{"compound": "ordered Si0.25Ge0.75O2", "space_group": "P1", "method": "PBEsol+D3", "remark": "doubtful: it includes the strain energy of another functional's geometry", "ΔH_mix relative to SiO2 (P1) and GeO2 (P1) [meV atom⁻¹]": 19.21}